Crystal & Symmetry & Theory & Remark & Formation energy from the elements [eV atom⁻¹] \\
\hline
Cu$_2$ScAlO$_4$ & C2/m, No. 12 & DFT (PBEsol) & - & -2.23 \\
InVSi$_2$S$_2$ & P4mm, No. 99 & DFT (PBE) & - & -0.13 \\
Y$_2$Sc$_2$GaN$_5$ & C2/m, No. 12 & SCAN & doubtful: it includes the strain energy of another functional's geometry & -1.62 \\
HgZn$_4$S$_3$Se$_2$ & R3m, No. 160 & DFT (PBEsol) & - & -0.61 \\
Ti2Mo4Co7 & R3m & DFT (PBEsol) & - & -0.19 \\
MoCo$_2$Al & P4/mmm, No. 123 & PW91 & - & -0.16 \\
Cd$_4$P$_6$ICl & C2, No. 5 & DFT (r2SCAN) & - & -0.42 \\
Ge$_2$Sb$_2$S$_5$ & Cm, No. 8 & DFT (PBEsol) & - & -0.25 \\